Simulation summary

Task: estimate the r²SCAN shifted to the HSE06 gap result for LiCaTa2O6F (space group Imma).
Answer: absorption threshold for vertical transitions at α = 1 μm⁻¹ 5.73 eV, calculated optical absorption onset relative to E_g 0.39 eV, absorption threshold for vertical transitions at α = 10 μm⁻¹ 5.90 eV, α_direct at λ = 589 nm 0.00 per μm and ideal solar conversion efficiency of a 0.5 micron thick PV cell without phonon-assisted absorption 0.0 %

Task: estimate the r2SCAN result for AlGa5 (space group Cmmm, orthorhombic).
Answer: intraband plasma frequency 11.43 eV, root mean square (RMS) electron velocity on the Fermi surface 15.8 ×10⁵ m/s, product of resistivity and mean free path 6.20 ×10⁻¹⁶ Ω m², smallest intraband plasma frequency 10.91 eV, largest intraband plasma frequency 11.96 eV and ρλ along the most favorable axis 5.66 ×10⁻¹⁶ Ω m²

Task: estimate the r²SCAN+rVV10 result for UAgNa2Se4 (space group P2/m, monoclinic).
Answer: average volume per atom 24.1 Å3/atom

Q: What does r2SCAN give for Sr2Cu(OH)6 (space group P21/c)?
A: The 44 component of the elastic stiffness tensor in Voigt notation is 45.6 GPa, the 55 component of the elastic stiffness tensor in Voigt notation is 33.5 GPa, the 66 component of the elastic stiffness tensor in Voigt notation is 34.2 GPa, the 15 component of the elastic stiffness tensor in Voigt notation is -9.4 GPa, the 25 component of the elastic stiffness tensor in Voigt notation is -5.6 GPa and the 35 component of the elastic stiffness tensor in Voigt notation is -1.4 GPa.

Task: estimate the r2SCAN result for Co6YbGe6 (space group P6/mmm, hexagonal).
Answer: per-atom electron population of the occupied Ge(4s) states 1.4, DOS-weighted average of E − E_F over occupied Ge 4s states -9.34 eV, per-atom electron population of the occupied Ge(4p) states 2.8 and DOS-weighted average of E − E_F over occupied Ge 4p states -4.20 eV

Task: estimate the r²SCAN+rVV10 result for C14H14Cl2CuN2O (space group P21, monoclinic).
Answer: average QTAIM atomic volume of N 13.2 Å³, average QTAIM atomic volume of H 5.8 Å³, average QTAIM atomic volume of Cu 10.9 Å³, average QTAIM atomic volume of C 10.4 Å³, average QTAIM atomic volume of O 15.9 Å³ and average QTAIM atomic volume of Cl 31.2 Å³

Task: estimate the r²SCAN+rVV10 result for Ba5Sb2O2 (space group C2/m, monoclinic).
Answer: nearest-neighbour bond length d(Ba–O) 2.50 Å and nearest-neighbour bond length d(Ba–Sb) 3.45 Å

Task: estimate the HSE06 result for Pd3CaSi2 (space group P6/mmm, hexagonal).
Answer: calculated VBM–CBM gap 0.00 eV

Task: estimate the r2SCAN result for Ir4LaSe8 (space group R-3m, rhombohedral).
Answer: N_5d(E_F) of La in states/(eV·La atom) 0.042, N_4f(E_F) of La in states/(eV·La atom) 0.056, N_5d(E_F) of Ir in states/(eV·Ir atom) 0.74 and N_4p(E_F) of Se in states/(eV·Se atom) 0.46

Q: What does HSE06 give for PbK6I8 (space group Fm-3m, cubic)?
A: The calculated min. direct gap is 4.33 eV, the calculated SOC-corrected band gap is 3.45 eV and the calculated smallest same-k valence-to-conduction gap with SOC is 3.61 eV.

Q: What does r2SCAN give for SrNi4Ge2 (space group I4/mcm)?
A: The formation energy from the elements is -0.33 eV/atom.

Q: What does r²SCAN+U give for apatite-type Mn3Ba5O12F?
A: The V_zz at the Mn nucleus is -0.79 ×10²¹ V/m², the asymmetry parameter η of the Mn EFG tensor is 0.56, the Mn quadrupolar coupling constant C_Q (absolute value) is 6.34 MHz, the Mn NQR frequency ν_NQR (highest line) is 1.80 MHz, the V_zz at the F nucleus is -0.193 ×10²¹ V/m² and the asymmetry parameter η of the F EFG tensor is 0.00.

Task: estimate the r²SCAN+rVV10 result for Tl6I3ClF2 (space group C2/m, monoclinic).
Answer: mean net atomic charge of Tl from Bader analysis 0.68 e, mean net atomic charge of I from Bader analysis -0.56 e, mean net atomic charge of Cl from Bader analysis -0.72 e and mean net atomic charge of F from Bader analysis -0.83 e

Task: estimate the r2SCAN result for VPd2Se4 (space group C2/m, monoclinic).
Answer: resistivity–mean free path product along the worst axis 45.1 ×10⁻¹⁶ Ω m²

Task: estimate the r2SCAN result for CeNiZn (space group P-62m) (remark: metallic, and in good metals electrons carry most of the heat).
Answer: Pugh's ratio B/G 2.77, longitudinal sound velocity 3.97 km/s, shear wave velocity 1.96 km/s, average sound velocity 2.20 km/s, Debye temperature θ_D 250 K and minimum lattice thermal conductivity κ_min 0.64 W/(m·K)

Q: What does r2SCAN give for RhCoTe4 (space group P21/c, monoclinic)?
A: The V_zz at the Co nucleus is -2.76 ×10²¹ V/m², the asymmetry parameter η of the Co EFG tensor is 0.66, the Co quadrupolar coupling constant C_Q (absolute value) is 28.0 MHz, the Co NQR frequency ν_NQR (highest line) is 5.72 MHz, the V_zz at the Rh nucleus is -4.17 ×10²¹ V/m² and the asymmetry parameter η of the Rh EFG tensor is 0.35.

Task: estimate the r²SCAN+rVV10 result for K3OI (space group Pm-3m, cubic).
Answer: n-type DOS effective mass 0.35 m_e, effective density of states for electrons at room temperature 5.2e+18 cm^-3, energy difference between the first and second conduction bands 0.71 eV, effective mass of holes 2.0 m_e, hole DOS effective mass 5.4 m_e and effective density of states in the valence band at room temperature 3.1e+20 cm^-3

Q: What does r²SCAN+U give for Cs2TlUCl6 (space group Pmmn)?
A: The magnetization M is 0.30 μB per atom.

Q: What does r2SCAN give for ZnRh2Ca2 (space group Immm, orthorhombic)?
A: The σ_abs/V for a small spherical nanoparticle in water at λ = 400–700 nm is 19 μm²/μm³ and the σ_abs/V for a small spherical nanoparticle in water at λ = 700–1350 nm is 6.6 μm²/μm³.

Q: What does r2SCAN give for CsInGe (space group P4/nmm)?
A: The colour parameter L* is 77, the CIELAB a* (+ red, − green) is 1, the CIE b* is 4 and the CIELAB chroma is 4.

When BiAsO4 (β, I41/a) is measured, the refractive index is 2.2 (at 589 nm, only one index listed).
Task: estimate the r²SCAN shifted to the HSE06 gap with spin–orbit coupling result for BiAsO4 (space group I41/amd, tetragonal).
Answer: long-wavelength index of refraction 2.10, optical permittivity ε_opt 4.42, RI at 589 nm 2.17, optical birefringence (λ → ∞) 0.087, birefringence Δn at 589 nm 0.085 and reciprocal dispersive power 21

Task: estimate the r²SCAN+rVV10 shifted to the HSE06 gap result for Rb3Y3TiS8 (space group R-3m).
Answer: calculated optical absorption onset relative to E_g 0.11 eV, absorption threshold for vertical transitions at α = 10 μm⁻¹ 2.71 eV, α_direct at λ = 589 nm 0.00 per μm and ideal solar conversion efficiency of a 0.5 micron thick PV cell without phonon-assisted absorption 14.8 %

Task: estimate the r²SCAN+U result for Li4Ni2H3P4O16 (space group P1, triclinic).
Answer: average QTAIM atomic volume of Li 3.0 Å³, average QTAIM atomic volume of Ni 8.5 Å³, average QTAIM atomic volume of H 1.8 Å³, average QTAIM atomic volume of P 2.8 Å³ and average QTAIM atomic volume of O 14.9 Å³

Task: estimate the r²SCAN+U result for Sr3ScCrO6 (space group R-3c).
Answer: largest spin magnetic moment in an atom-centered sphere 2.39 μ_B, average spin splitting in the highest 1 eV of occupied states 0.002 eV, mean spin splitting ⟨ΔE_s⟩ of the empty bands (lowest 1 eV) 0.015 eV and altermagnetic stabilisation energy, min E_other − min E_AM 0.3 meV per magnetic atom